Calculated properties

B2 BeCu, point defect H_{i} by DFT (r2SCAN) -> binding energy of one added H atom -0.98 eV, volume that one added H atom takes up 3.3 Å³, change of the cell's net moment with one H atom added 0.00 μB
Pt45Zr6Sc12Y (R3m), point defect H_{i} by DFT (r2SCAN) -> binding energy of one added H atom 1.11 eV, volume that one added H atom takes up 1.4 Å³, change of the cell's net moment with one H atom added -0.97 μB
RhIn3 (P42/mnm), interstitial H by DFT (r2SCAN) -> binding energy of one added H atom -0.41 eV, volume that one added H atom takes up -1.0 Å³, change of the cell's net moment with one H atom added 0.00 μB
V11Sc3C12 (R-3), point defect H_{i} by DFT (r2SCAN) -> binding energy of one added H atom 1.30 eV, volume that one added H atom takes up 0.6 Å³, change of the cell's net moment with one H atom added 0.00 μB
GaNi2Ge3 (P-4m2), point defect H_{i} by DFT (r2SCAN) (remark: in a cell of 12 atoms) -> binding energy of one added H atom -1.01 eV, volume that one added H atom takes up 6.2 Å³
BeNiCoSi (P2_1), point defect H_{i} by DFT (r2SCAN) -> binding energy of one added H atom -0.34 eV, volume that one added H atom takes up 2.6 Å³, change of the cell's net moment with one H atom added -0.34 μB
HfCu2Si2 (I4/mmm), interstitial H by DFT (r2SCAN) -> binding energy of one added H atom -1.60 eV, volume that one added H atom takes up 5.3 Å³
B8 magnesium telluride, point defect H_{i} by DFT (r2SCAN) (remark: may include the filling of a band) -> binding energy of one added H atom -2.04 eV